HfPtSi [Pnma, orthorhombic], Ge atom occupying a Si lattice site (Ge_{Si}), substituted fraction x = 1/8; HSE06; substitution energy: 0.54 eV
La₄Sc, (110) surface slab, ~8 Å thick ({100} of the parent cubic lattice), outermost La replaced by Gd; HISS; theoretical bandgap: 0.00 eV
V2CoNi2Si4 [P3m1]; mBEEF; density of states N(E) averaged over approximately E_F ± 0.4 eV: 0.545 states/eV per atom; near-E_F spin polarization: 16.85 %; maximum atom-resolved spin moment: 0.908 Bohr magnetons
AuBaSn, (11-20) surface slab, ~12 Å thick, outermost Sn replaced by Si; r2SCAN; density of states N(E) averaged over approximately E_F ± 0.2 eV: 0.601 states/eV per atom
Ge₂Ni₆Si [P-62m, hexagonal], Pt atom occupying a Ni lattice site (Pt_{Ni}) (13-fold site), substituted fraction x = 1/18; PBEsol; density of states N(E) averaged over approximately E_F ± 0.4 eV: 0.354 states/eV per atom
BaO₆Sc₂Sr₂(101) surface [I4/mmm, tetragonal], 8.0 Å slab; r2SCAN; γ_surf: 0.75 J/m2
Al₂In₅P₇ [P1, triclinic], Ge atom occupying an In lattice site (Ge_{In}) (site 2 of 5), substituted fraction x = 1/10; HSE06; substitution energy: 1.64 eV
CoMoNi₂Si₅ [I-4m2, tetragonal], Ti atom occupying a Mo lattice site (Ti_{Mo}), substituted fraction x = 1/5; rev-vdW-DF2; density of states N(E) averaged over approximately E_F ± 0.4 eV: 0.420 states/eV per atom
Au₄GeO₄ [P4₂/n, tetragonal]; PBEsol; Voigt–Reuss–Hill shear modulus: 7.61 GPa; aggregate Young's modulus Y (VRH): 22.16 GPa; c11: 94.22 GPa; c12: 78.25 GPa; c13: 79.02 GPa; c33: 85.86 GPa
AsGeNiZr [P4/nmm, tetragonal]; GAM; density of states N(E) averaged over approximately E_F ± 0.2 eV: 0.748 states/eV per atom
ordered Mg₀.₅Cd₀.₅S₀.₇₅Se₀.₂₅ [Cmmm, orthorhombic], neutral missing Se atom (V_{Se}), 32-atom supercell, elemental reference states; LDA (remark: doubtful: it includes the strain energy of another functional's geometry); ΔE_f: 2.91 eV
SnTi₂V(110) surface [P4/mmm, tetragonal], 7.0 Å slab; HSE03 (remark: doubtful: it includes the strain energy of another functional's geometry); γ_surf: 1.76 J/m2